Q: What does rev-vdW-DF2 give for the band of the Hf-Cl stretch of Cl bonded to Hf (the higher in wavenumber of 2 such; one mode per cell) at the reacting site after the step Si-O-H* + HfCl4 → Si-O-HfCl3* + HCl (earlier: SiCl4 binds at O-H and loses Cl as HCl, then H2O replaces the grafted group's Cl with OH, releasing HCl (three times)) on α-cristobalite SiO2(101) with 4.9 single silanols per nm² (1.6 nm² cell) (remark: not checked against measurements; the product may have lower forms; less sure, as it couples to atoms that were held)?
A: The out-of-plane IR intensity per cell is 37 km/mol.